Simulation summary

When VTi3C3N (R3m) is calculated with vdW-DF-cx (remark: doubtful: it includes the strain energy of another functional's geometry), the formation energy is -1.15 eV per atom.